{"compound": "LaYV2O8", "space_group": "I-4m2", "method": "PBEsol", "remark": "doubtful", "mh* (harmonic average over directions) [mₑ]": 1.509}
{"compound": "monoclinic Hg₄STe₃", "space_group": "C2/m", "method": "HSE03", "near-Fermi-level density of states (DOS, window half-width ≈ 0.2 eV) [states/eV per atom]": 0.425}
{"compound": "V₂CGe MAX phase", "method": "LDA", "cell volume per atom [A^3/atom]": 11.3}
{"compound": "hexagonal AlZnSn", "space_group": "P6₃mc", "method": "r2SCAN", "cell volume per atom [A^3/atom]": 21.3}
{"compound": "orthorhombic PbCu₂O₃", "space_group": "Cmmm", "system": "keeping the BaCu₂O₃ lattice", "method": "r2SCAN-L", "near-Fermi-level density of states (DOS, window half-width ≈ 0.2 eV) [states/eV per atom]": 0.345}
{"compound": "RbMgInBr6", "space_group": "P312", "system": "on the lattice of RbCdInBr6", "method": "r2SCAN+D3(BJ)-ATM", "static dielectric constant ε0": 6.3}
{"compound": "ZrGeO4", "space_group": "Cmmm", "method": "WC", "conduction-band effective mass [mₑ]": 0.38}
{"compound": "rhombohedral Pb₄S₃Te", "space_group": "R3m", "method": "HSE06", "computed direct band gap [eV]": 2.036}